First-principles data

Mo native oxide, modeled as a-MoO3 with 4.1 OH/nm², reaction MoCl5 → MoCl4* + Cl* at a full inhibitor layer of bis(dimethylamino)dimethylsilane (bound by SiMe2(NMe2)2 + H* → SiC4H12N* + C2H7N; 2.0 per nm²), less one molecule per cell,, 1.46 nm² cell by HSE06-D3(BJ)//r2SCAN+rVV10 (remark: not checked against measurements; its electronic state is in doubt; one patch of a glass that a learned potential made; the reference layer relaxed to a lower form; the top may be a constrained point on the way into the layer) => TS energy relative to separated reactants -0.43 eV, ΔE‡ (from the adsorbed state) 1.00 eV, increase in TS energy caused by the inhibitor, relative to the uninhibited surface, each at its best site -0.01 eV